Calculated properties

At the DFT (r2SCAN) level, Ga2Zn2Pr (space group I4/mmm) shows a current spin polarization P (majority minus minority) of 0.00 %, a smallest unscreened plasma frequency for any polarisation direction of 5.09 eV, a largest principal value of the plasma frequency tensor of 5.39 eV, a resistivity–mean free path product of 16.6 10⁻¹⁶ Ω m², a ρλ figure of merit along the optimum axis of 16.2 10⁻¹⁶ Ω m² and a resistivity times electron mean free path along the axis where the product is largest of 16.9 10⁻¹⁶ Ω m².